wurtzite AlN with Sc on 50% of the cation sites, (0001) film at +2% biaxial strain, one quasi-random Al24Sc24N48 cell
functional: r2SCAN+rVV10
remark: not checked against measurements
basal-plane static dielectric constant at fixed strain: 10.65
static dielectric constant parallel to c at constant strain, ε∥^S: 24.70